Computed values

## rhombohedral CuScTe$_{2}$ (R3m)
DFT (PBEsol) results
remark: doubtful: the gap is so narrow that the bands may be inverted
harmonic mean of the directional hole effective masses: 0.558 m_e

## tetragonal Mg$_{2}$CdZn$_{2}$Se$_{5}$ (I$\bar{4}$m2)
r2SCAN meta-GGA results
harmonic mean of the directional hole effective masses: 0.449 m_e

## orthorhombic CsK$_{3}$H$_{3}$Br (Pmmm)
r2SCAN meta-GGA results
remark: doubtful
harmonic mean of the directional hole effective masses: 2.317 m_e

## tetragonal Cs$_{2}$Li$_{4}$BrCl$_{5}$ (I$\bar{4}$2m)
HISS+SOC results
remark: doubtful
harmonic mean of the directional hole effective masses: 1.839 m_e

## BeSSeTeZn2 (C2, monoclinic)
vdW-DF3-opt1 results
harmonic mean of the directional hole effective masses: 0.290 m_e

## triclinic Po$_{3}$Se$_{4}$S$_{2}$ (P1)
HSE06+D3(BJ) results
harmonic mean of the directional hole effective masses: 0.183 m_e
highest Γ-point phonon frequency of the simulation cell: 332.4 cm^-1
formation energy referenced to the C2/m phases of PoSe$_{2}$ and PoS$_{2}$: 8.495 meV atom⁻¹

## monoclinic KNaYScSe$_{4}$ (P2/m)
DFT (PBEsol) results
harmonic mean of the directional hole effective masses: 0.382 m_e
Voigt–Reuss–Hill shear modulus: 25.73 GPa
polycrystalline Young's modulus (Hill): 64.13 GPa
Voigt-Reuss-Hill Poisson ratio ν$_{VRH}$: 0.246
v$_{L}$ (polycrystal): 4.289 km s⁻¹

## TaNb3N4 (Cm)
r²SCAN+rVV10 results
remark: doubtful
harmonic mean of the directional hole effective masses: 0.188 m_e

## monoclinic HfTiO$_{6}$ (Pm)
HSE06+D3(BJ) results
remark: doubtful
harmonic mean of the directional hole effective masses: 5.025 m_e

## trigonal MgCd$_{2}$HgSe$_{4}$ (P3m1)
r²SCAN-L results
harmonic mean of the directional hole effective masses: 0.220 m_e

## GaB2NP2 (P3m1)
PBEsol+D4+SOC results
harmonic mean of the directional hole effective masses: 0.381 m_e

## tetragonal CdAg$_{2}$TiS$_{4}$ (I$\bar{4}$)
OFR2 results
harmonic mean of the directional hole effective masses: 0.941 m_e

## orthorhombic Sr$_{2}$PdO$_{4}$ (Cmmm)
DFT (PBEsol) results
harmonic mean of the directional hole effective masses: 1.530 m_e
Voigt–Reuss–Hill shear modulus: 46.61 GPa
polycrystalline Young's modulus (Hill): 120.4 GPa
Voigt-Reuss-Hill Poisson ratio ν$_{VRH}$: 0.291
v$_{L}$ (polycrystal): 5.644 km s⁻¹

## trigonal ScLi$_2$RbAs$_2$ (#164)
AM05 results
harmonic mean of the directional hole effective masses: 0.452 m_e

## CsYS2O8 (P-3m1)
r2SCAN meta-GGA results
remark: doubtful
harmonic mean of the directional hole effective masses: 4.070 m_e

## Zn2SnGeN4 (I-4)
PBEsol+D3(BJ) results
harmonic mean of the directional hole effective masses: 0.282 m_e

## RbK4CuO2Se (P4/mmm)
r2SCAN meta-GGA results
remark: doubtful
harmonic mean of the directional hole effective masses: 3.518 m_e

## monoclinic LaHTeS (Pm)
HSE06 hybrid DFT results
harmonic mean of the directional hole effective masses: 0.607 m_e
Voigt–Reuss–Hill shear modulus: 14.87 GPa
polycrystalline Young's modulus (Hill): 37.90 GPa
highest Γ-point phonon frequency of the simulation cell: 2639 cm^-1
Voigt-Reuss-Hill Poisson ratio ν$_{VRH}$: 0.275
v$_{L}$ (polycrystal): 3.198 km s⁻¹

## orthorhombic lutetium tantalate (Cmc2$_{1}$)
OFR2 results
harmonic mean of the directional hole effective masses: 1.904 m_e

## orthorhombic Cs$_{2}$KNaOAt$_{2}$ (Immm)
AM05 results
remark: doubtful
harmonic mean of the directional hole effective masses: 2.503 m_e

## rhombohedral AuSr$_2$N (#166)
mTASK results
remark: doubtful
harmonic mean of the directional hole effective masses: 2.233 m_e

## monoclinic SrCaSn$_{4}$Se$_{6}$ (C2/m)
optB86b-vdW results
harmonic mean of the directional hole effective masses: 0.149 m_e
formation energy referenced to the Immm phases of CaSn$_{2}$Se$_{3}$ and SrSn$_{2}$Se$_{3}$: -0.686 meV atom⁻¹

## tetragonal ZnCdHg$_{2}$Te$_{4}$ (P$\bar{4}$2m)
r2SCAN meta-GGA results
harmonic mean of the directional hole effective masses: 0.089 m_e

## IrPTe (P213)
LAK results
harmonic mean of the directional hole effective masses: 0.361 m_e